At the rev-vdW-DF2 level, the (110) surface of MnFePtNi (P4mm) (11.4 Å film) (remark: doubtful: it includes the strain energy of another functional's geometry) shows a surface energy σ of 2.25 J/m2.

According to PW91, the (110) surface of CdZnTe2 (I-42d) (11.1 Å film) (remark: doubtful: it includes the strain energy of another functional's geometry) has a surface energy σ of 0.23 J/m2.